Calculated properties

compound, symmetry, functional, "speed of sound (longitudinal, polycrystalline) [km/s]", S-wave velocity of the polycrystalline material [km/s], θ_D from the mean sound velocity [K]
CaCu4Sn, F-43m, GGA-PBEsol, 4.797, 2.651, 355.3